At the rev-vdW-DF2 level, triclinic Mg(OH)2·H2O (P1) shows a mass density of 2.00 g/cm3 and an energy relative to competing phases of 37 meV per atom.
According to DFT (r2SCAN), orthorhombic Cu3Mg5O8 (Pccm) has a net magnetization of 0.00 μB/atom.
At the hybrid DFT (HSE06) level, hexagonal NaSnBi (P6_3mc) shows a net magnetization of 0.00 μB/atom.
According to DFT (r2SCAN), cubic Cu3ScGeSe4 (P-43m) has a mass density of 4.98 g/cm3 and an E_coh per atom of 3.79 eV per atom.
At the DFT (r2SCAN) level, monoclinic AgFe3Se5 (Pc) shows a mass density of 4.84 g/cm3, an E_coh per atom of 3.61 eV per atom and a density of states at the Fermi energy of 0.00 per eV per atom.
According to DFT (r2SCAN), Ni4PdPt (C2/m) has a net magnetization of 0.66 μB/atom.
According to r2SCAN+rVV10, tetragonal Ni8Te (I4/mmm) has a mass density of 9.70 g/cm3, an E_coh per atom of 4.58 eV per atom and a density of states at the Fermi energy of 1.118 per eV per atom.
According to DFT (r2SCAN), Ca6GaSiN2 (Fm-3m) has a maximum on-site magnetic moment of 0.77 Bohr magnetons, a magnetization of 0.00 T and an energy of the lowest non-ferromagnetic order relative to the ferromagnetic state of -125.3 meV per magnetic atom.
At the DFT (r2SCAN) level, hexagonal BeB2C2 (P6_3/mmc) shows a net magnetization of 0.00 μB/atom.
At the DFT (r2SCAN) level, monoclinic Ru2SiAs (P2_1/m) shows a net magnetization of 0.00 μB/atom.
At the r2SCAN+U level, orthorhombic MgFeMoO4 (Imma) shows a net magnetization of 0.00 μB/atom.
At the hybrid DFT (HSE06) level, orthorhombic K2PdP2 (Cmcm) shows a computed Eg^dir of 1.89 eV.
At the r2SCAN+rVV10 level, monoclinic Ni4SiSe2 (P2_1/m) shows a heat of formation of -0.36 eV per atom.
At the r2SCAN+rVV10 level, rhombohedral Ag2NiBr6 (R-3) (without spin polarization) shows a volume of 24.6 Å^3/atom.
At the r2SCAN+rVV10 level, monoclinic InSiI5 (C2/c) shows a mass density of 4.07 g/cm3, an energy relative to competing phases of 63 meV per atom and an E_coh per atom of 2.54 eV per atom.
According to DFT (r2SCAN), hexagonal VRu2Pd (P6_3/mmc) (remark: the magnetic order is undecided) has a maximum on-site magnetic moment of 0.82 Bohr magnetons, a magnetization of 0.07 T, an absolute DOS spin polarization at EF of 26 % and an energy of the lowest non-ferromagnetic order relative to the ferromagnetic state of 0.0 meV per magnetic atom.